DFT-PBEsol run on SnPb₂CGe₂ (space group I-4m2) finished: ΔE_f = 0.71 eV per atom
rVV10 run on ZrSn3Se8 (space group P-3m1), +1.5% biaxial strain in the (0001) plane finished: calculated E_g = 0.18 eV
MACE-MPA-0 (machine-learned potential) run on La₂CoVS₆ (space group P4/mmm) finished: V/N = 19.4 Å^3/atom
GW (G0W0@PBE) run on In₂AlSb₃ (space group P3m1) finished: calculated E_g = 0.70 eV
MACE-MPA-0 (machine-learned potential) run on ordered In₀.₅Ga₀.₅N (space group P3m1) finished: V/N = 13.9 Å^3/atom
DFT-r2SCAN run on Ru2CoAl3 (space group Pmmm) finished: calculated E_g = 0.00 eV
DFT-HSE06 run on ThPdSn (space group F-43m), on the lattice of ThNiSn finished: calculated minimum direct energy gap = 0.661 eV
SevenNet-l3i5 (machine-learned potential) run on AgCrTe2 (space group R3m), +3% biaxial strain in the (0001) plane finished: strain energy per atom = 10.18 meV atom⁻¹, mean in-plane stress σ_∥ (positive = tensile) = 2.064 GPa